DFT results

[r2SCAN + T-matrix and Boltzmann transport] ZnInGaO₄ (indium gallium zinc oxide) [R3m, #160], vacancy on the O sublattice, ordered configuration, O site (1 Ga, 3 In neighbors), charge state q = 0, n_def = 1 × 10²⁰ cm⁻³, T = 300 K, BTE-RTA (remark: this method missed its lab check; the real, disordered material conducts heat much less well; a lower structure may have been missed; this charge state may not be the stable one): phonon mean free path at 50% cumulative thermal conductivity = 220 nm